Calculated properties

With DD-PBE0 on HSE06 geometries, we obtain for a defect pair of zinc replacing tin and a vacancy on the oxygen sublattice (ZnSn–VO) in rutile stannic oxide (P4<sub>2</sub>/mnm) (charge +1, spin 1/2, about Cs symmetry, nucleus: Sn with 6 O at 2.06 to 2.08 Å, 4.82 Å from the atom with the most spin, mean of 2 alike) (remark: the isotropic part lacks core polarization) an a<sub>iso</sub>(¹¹⁹Sn) of 11.8 MHz and an axial component b of the tin-119 hyperfine tensor (A∥ = A<sub>iso</sub> + 2b) of -0.81 MHz.